Compound, Space group, Functional, Result
LaMg6Sn6, Immm, r2SCAN meta-GGA, 5p orbital population per Sn atom (occupied states) 3.4; mean energy of the filled tin 5p states measured from the Fermi level -2.49 eV
Br₃H₃LuN, #2, r2SCAN+rVV10, 1s orbital population per H atom (occupied states) 0.4; DOS-weighted average of E − E_VBM over occupied H 1s states -6.29 eV; 4p orbital population per Br atom (occupied states) 5.4; DOS-weighted average of E − E_VBM over occupied Br 4p states -1.34 eV